* SiO2(101) surface in the α-cristobalite phase with a silanol number of 4.9 OH/nm² (single silanols), etch step (*CH2)Si(CH3)3 + HCl(g) → *CH3 + SiCl(CH3)3(g) (HCl breaking the last Si-C back bond), in-plane cell area of 1.63 nm²: transition-state theory on HSE06-D3(BJ)//r²SCAN+rVV10 with a ωB97M-V cluster correction (remark: r2SCAN+rVV10 missed its lab check on barriers; this method's largest rise lies between other states) log10 of the rate of crossing the barrier in s⁻¹ (from the gas at 1 Torr, per free site, 25 °C) -11.6, log10 of the rate of crossing the barrier in s⁻¹ (from the gas at 1 Torr, per free site, 250 °C) -5.7, log10 of the rate of crossing the barrier in s⁻¹ (from the gas at 1 Torr, per free site, 600 °C) -2.5, log10 of the rate constant of crossing the barrier in s⁻¹ (from the adsorbed state, 25 °C) -6.0, log10 of the rate constant of crossing the barrier in s⁻¹ (from the adsorbed state, 250 °C) 1.8, log10 of the rate constant of crossing the barrier in s⁻¹ (from the adsorbed state, 600 °C) 6.0